DFT results

wurtzite Al0.67Sc0.33N co-doped with Hf on 8.33% of cation sites and C on 8.33% of anion sites, no applied stress, one SQS realization with cell contents Al28Sc16Hf4C4N44 by HSE06 hybrid DFT (remark: the same calculation in r2SCAN+rVV10 missed its lab check) -> ion-clamped dielectric constant perpendicular to c 5.19, ε∞ (E ∥ c) 5.59